individual Ga atom on substrate-free graphene with an isolated C monovacancy by rev-vdW-DF2 on r2SCAN+rVV10 geometries (remark: not checked against measurements; leaving the opening costs more) → through-sheet diffusion barrier from where the atom lands 1.69 eV
thiophene adsorbed on amorphous Al2O3 with 7.2 OH per nm², coverage 0.90 per nm², intact by r2SCAN+rVV10 (remark: one small patch, and a learned potential made the glass; the surface is metastable, as it has a lower form; a bond of the surface opens) → surface deformation energy 0.03 eV, deformation energy of the adsorbate 0.01 eV, adsorbate-slab interaction energy, excluding deformation energies -0.77 eV, Ec^nl contribution to E_ads -0.32 eV
amorphous SiO2 with 4.1 OH per nm², reaction O-H* + IiPr → O* and (IiPr·H)* (IiPr = 1,3-diisopropylimidazol-2-ylidene), 1.45 nm² cell by HSE06-D3(BJ)//r2SCAN+rVV10 (remark: not checked against measurements; one patch of a glass that a learned potential made; the reference surface relaxed to a lower form; the slab has a lower form) → reaction energy with the products still adsorbed, referenced to the separated reactants -2.48 eV
cubic diamond (carbon), Mn on a lattice site, charge state +1, 2 unpaired electrons by PBEsol (remark: from a small supercell, whose images affect the defect strongly) → Mn–C distance to the 4 nearest C neighbors 1.76 Å, Mn–C bond-stretching stiffness for each of the 4 C atoms closest to Mn 26.5 eV/Å²
amorphous Hf2Si2O5N2, reaction Si-N + H2O → Si-OH + H-N of one molecule with one Si-N bond, at one 1.78 Å bond picked for a low transition state and for a low product, with the attacked Si bonded to 3 O and 1 N, and the leaving N to 3 Si at angles of 116° and 120° to the bond by r2SCAN+rVV10 (remark: this method missed its lab check on reaction energies; a learned potential made the glass; the search is unsure in glasses with a metal) → ΔrG at 25 °C and gas partial pressures of 1 bar each -1.80 eV, ΔrG at 400 °C and gas partial pressures of 1 bar each -1.15 eV, ΔrG at 900 °C and gas partial pressures of 1 bar each -0.32 eV
a-In–Ga–Zn–O with cation ratio In:Ga:Zn = 1:3:6, In atom (bonded to 6 O; 2.68 Å from the defect) at interstitial H (charge -1; as a hydroxyl; nearest metals Zn at 2.4 Å, Zn at 2.7 Å, In at 2.7 Å, In at 2.7 Å and In at 2.8 Å) by r²SCAN (remark: such values missed their lab check, which had only other elements; a learned potential made the glass; metals trap two of the electrons, and in HSE06 such forms are almost never as stable as charge +1; includes a lasting rearrangement of the glass) → C_Q (e²qQ/h) of ¹¹⁵In -334 MHz, ηQ 0.38
As_Nb in NbSi2(10-12) (Si-terminated, site depth 0.7 Å), structural relaxation displaces arsenic from the site by rev-vdW-DF2 (remark: this method missed its lab check on pure metals) → substitution energy E_sub with AsH3 gas minus 3/2 H2 as the As reservoir and solid Nb as the Nb reservoir 0.73 eV
splitting of Al(C2H5)Cl* into AlCl* + C2H5* on the mixed aluminum/nickel-terminated NiAl(110) surface by rev-vdW-DF2 → length of the breaking Al-C bond in the transition state 3.05 Å, transition-state imaginary-mode wavenumber with immobile slab atoms, sign dropped 40 cm^-1, net adsorbate charge at the transition state from Bader analysis 0.04 e, ZPE(TS) − ZPE(reactant state) -0.03 eV
tetragonal (P42/nmc) ZrO2 with V on 12.5% of the cation sites and compensating vacancies on 3.12% of the cation sites, stress-free, one quasi-random Zr27V4O64 cell by r2SCAN+rVV10 (remark: not checked against measurements; the tetragonal cell is distorted, and is tetragonal only on average) → short lattice constant of the pseudocubic cell 5.067 Å, intermediate pseudocubic lattice constant 5.068 Å, maximum pseudocubic lattice parameter 5.257 Å
clean Si0.75Ge0.25(001)-(2×1) with ain-plane = a_Si (ε = −1.0%), reaction SiH2Cl2(g) → SiHCl2* + H* (dissociative adsorption) at the two atoms of one dimer (bare Ge and bare Ge), 2.36 nm² surface cell by transition-state theory on r2SCAN+rVV10 (remark: this method missed its lab check on barriers; one random arrangement of the alloy) → lg(r/s⁻¹) per free surface site, gas → TS, 1 Torr, 400 °C 0.1, lg(r/s⁻¹) per free surface site, gas → TS, 1 Torr, 600 °C 0.5, lg(r/s⁻¹) per free surface site, gas → TS, 1 Torr, 800 °C 0.8, lg(r/s⁻¹) per free surface site, gas → TS, 1 Torr, 1000 °C 1.0, log10 of the surface reaction rate constant in s⁻¹, starting from the adsorbed state, at 400 °C 7.8, log10 of the surface reaction rate constant in s⁻¹, starting from the adsorbed state, at 600 °C 8.8
wurtzite-type GaN(0001) capacitor with N-terminated TiN(111) electrodes at zero bias, single-domain film of 8 cation layers, sharp interfaces, rocksalt TiN electrodes strained to the film lattice by LDA on r2SCAN+rVV10 geometries (remark: the same calculation in r2SCAN+rVV10 missed its lab check; the electrode is strained by up to 6.6%; an electrode reconstructed; sensitive to the k-mesh; includes any change in the interface's bonding) → ΔφBn on switching P from pointing toward the electrode to pointing away from it 0.12 eV
O at the Ir(111)/TiN(111) coincidence interface with N-terminated TiN, one impurity atom per 1.02 nm², near-coincidence match of 16:13 surface cells, in-plane rotation 13.9°, misfit accommodated by straining TiN 0.8% and 0.8% by PBEsol (remark: the same calculation in r2SCAN missed its lab check; an idealized interface, with no sites tried inside the TiN) → change in ideal work of separation per segregant atom, Rice-Wang thermodynamic model, segregant on the TiN fracture surface (negative if embrittling) 0.11 eV
gaseous W(C6H6)2, name: bis(benzene)tungsten by ωB97M-V//ωB97X-D3(BJ) (remark: not checked against measurements) → IE_v 5.06 eV, first adiabatic ionization energy 5.12 eV
Si(111) with a monolayer of H (one on each outermost Si atom), etch step (*Si)3SiCl + H2O(g) → (*Si)2SiCl(OH) + *SiH (H2O breaking the Si-Si back bond), 1.15 nm² surface cell by r2SCAN+rVV10 → Si-O distance at the transition state (a bond that the reaction forms) 1.77 Å, Si-H distance at the transition state (a bond that the reaction forms) 1.74 Å, scissile O–H bond length in the transition structure 1.20 Å, scissile Si–Si bond length in the transition-state geometry 3.00 Å, lower bound on the imaginary frequency of the transition state 1022 cm^-1
gas-phase reaction Si(CH3)3(OCH(CH2N(CH3)2)(CH3)) → CH3CHCHN(CH3)CH3 + Si(CH3)3(OH) by RPBE//PBE0-D3(BJ) (remark: the same calculation in ωB97M-V missed its lab check on main-group barriers) → activation enthalpy of an individual reaction step at 298 K 206.5 kJ/mol
alpha-AlF3 (R-3c), Cu_i by DD-RSH-CAM (remark: a lower state may be missing; less sure for a partly filled d or f shell; the host's gap may be too wide; this method missed its lab check) → charge-state transition level (+1/+2) referenced to the VBM 7.09 eV, charge-state transition level (+1/+2) under the CBM 8.43 eV, charge-state transition level (0/+1) referenced to the VBM 12.83 eV, charge-state transition level (0/+1) under the CBM 2.68 eV, charge-state transition level (-1/0) referenced to the VBM 13.33 eV, charge-state transition level (-1/0) under the CBM 2.19 eV
gas-phase dissociation ZnMe(GeH3) → Zn(GeH3) + CH3 by r2SCAN-D4//ωB97X-D3(BJ) (remark: not checked against measurements) → BDE(0 K) 2.79 eV
anion-doped polar o-HfO2 with 6.25% of the anion sites occupied by N and 3.12% of the O sites vacant as charge compensation, Hf32O58N4 supercell, cell shape and volume relaxed to zero stress by HSE06 on r2SCAN+rVV10 geometries (remark: not checked against measurements) → calculated VBM–CBM gap (counting any defect levels) 4.83 eV
SiO2/relaxed Si0.5Ge0.5(001), Si atom (bonded to 1 O at 1.67 Å, 2 Ge at 2.39 to 2.43 Å and 1 Si at 2.43 Å; 1.3 Å into the Si0.5Ge0.5 from the interface) in a stack by HSE06 ΔSCF (remark: atoms' shifts narrowly missed their lab check; one small model of the interface; the alloy is an ordered stand-in; the frozen core made Si's shifts 12% too large in test molecules) → Si 2p core-level shift with respect to the mean binding energy in the Si0.5Ge0.5 interior 0.87 eV
AlH2(N(CH3)3) on the (110) surface of tungsten by rev-vdW-DF2 (remark: this method missed its lab check; some starts fell apart, so it may be short-lived) → reaction energy to form it from solid aluminum and gaseous CH4, NH3 and H2 -0.62 eV
defect complex of Ge_Ga and H near the interface of amorphous HfO2 on amorphous InGa3Zn2O8, at a depth of 3.3 Å in amorphous InGa3Zn2O8 from interface 1 by r²SCAN (remark: one site in one model; includes a wider rearrangement of the stack; not checked against measurements) → energy of reaction for passivation, atoms referenced to H2 molecules, Fermi energy at midgap of a-InGa3Zn2O8 (negative = exothermic) -1.56 eV
amorphous WO3 with 4.1 × 10¹⁴ OH/cm² (model of W native oxide), reaction Hf(NO3)4 → Hf(NO3)3* + NO3*, 1.46 nm² slab cell, gas phase at 10 Pa by transition-state theory on optB88-vdW//r2SCAN+rVV10 (remark: r2SCAN+rVV10 missed its lab check on sticking probabilities; one patch of a glass that a learned potential made; the product can fall back, so it assumes a further step that takes 1 s; the saddle covers only part of the step; with estimated vibrations) → log10 of the site-normalized net reaction rate in s⁻¹ at 150 °C, with competing channels neglected -1.0, log10 of the site-normalized net reaction rate in s⁻¹ at 250 °C, with competing channels neglected -2.4, log10 of the site-normalized net reaction rate in s⁻¹ at 350 °C, with competing channels neglected -4.3, log10 of the site-normalized net reaction rate in s⁻¹ at 450 °C, with competing channels neglected -5.7
amorphous In-Ga-Zn oxide (In:Ga:Zn = 1:3:2), O atom (bonded to 1 In, 1 Ga and 1 Zn; 3.20 Å from the defect) at interstitial H (charge -1; as a hydroxyl; nearest metals Ga at 2.4 Å, Ga at 2.4 Å, In at 2.6 Å, In at 2.6 Å and Ga at 3.0 Å) by r²SCAN (remark: such values missed their lab check; a learned potential made the glass; it may ionize in a larger cell; metals trap two of the electrons, and in HSE06 such forms are almost never as stable as charge +1) → ¹⁷O QCC (C_Q) 4.96 MHz, ηQ 0.28
clean TiN(100) surface after uptake of 8.4 F atoms/nm², reaction 1/2 F2(g) → F(surface), 0.71 nm² surface cell by RPBE//r2SCAN+rVV10 (remark: not checked against measurements) → mean ΔE_rxn from zero up to this coverage -3.83 eV, avg. reaction energy, initial coverage 5.6 nm⁻², final coverage as stated -3.47 eV